First-principles data

We ran HSE06 on Li3FeCr2O6 (C2/m) and found that its calculated band gap is 2.69 eV.
We ran G0W0 with spin-orbit coupling on TaVO5 (Pnma) and found that its calculated band gap is 3.97 eV.